Calculated properties

optB88-vdW predicts that Al4NP3 (space group R3m) has an electron band mass of 0.20 m_0.
PET-OMat-S (machine-learned potential) predicts that Co4As3PS4 (space group Cm) has a transverse acoustic velocity vT in polycrystalline form of 3.889 km s⁻¹ and a Debye temperature (elastic) of 524.4 K.
rev-vdW-DF2 predicts that ScZrGa4 (space group Imm2) (remark: doubtful: it includes the strain energy of another functional's geometry) has a ΔHf of -0.57 eV atom⁻¹.
r2SCAN predicts that Mg5Ni (space group P-62m) has an a of 5.246 Å and a c-axis length of 4.766 Å.
HSE06 predicts that the neutral Ti vacancy in TiTaCo2Al4 (space group P4mm) (32-site supercell) has an electronic DOS in a window of about ±0.4 eV centered on the Fermi energy of 0.486 states/eV per atom.
SOGGA predicts that a (0 1 0)-oriented Sc2MnC2 surface (space group C2/m) (film 9.3 angstroms in thickness) (remark: doubtful: it includes the strain energy of another functional's geometry) has a surface energy σ of 1.63 J/m^2.
r2SCAN+D3(BJ) gives an ultrathin sheet of vanadium trichloride (space group P-31m) (number of layers: 1) a net magnetic moment μ of 0.50 μB/atom.
HSE06 predicts that a (1 0 0)-oriented Si2CGe surface (space group Fmm2) (film 7.0 angstroms in thickness) has a conduction band minimum below the vacuum level of 4.05 eV.
PBEsol predicts that the neutral In vacancy in Hf3Fe2In (space group P4/mmm) (24-site supercell) has a mean radial displacement of the defect's first coordination shell (positive outward) of -0.009 Å and a maximum host-atom displacement of 0.057 Å.
PBEsol+DMFT gives Ni3Ti-type TiPt3 a largest long-lived d-shell local moment in the paramagnetic state of 0.067 μB and a largest instantaneous d-shell magnetic moment of 1.556 μB.
HSE06 predicts that a Bi atom occupying an As lattice site in BaHfAs2O8 (space group P-3) (16.7% Bi doping) has a calculated max. energy gap near EF of 3.805 eV and a calculated gap between the highest occupied and lowest unoccupied levels of 3.805 eV.
PBEsol gives L12 VPt3 an electronic DOS in a window of about ±0.4 eV centered on the Fermi energy of 1.025 states/eV per atom, a spin polarization near EF of 65.62 % and a largest single-site spin moment (m_max) of 1.390 μB. As measured, VPt3 (phase not stated) has an ordered moment of 1 μB (for V, 1.7 K, atomically ordered).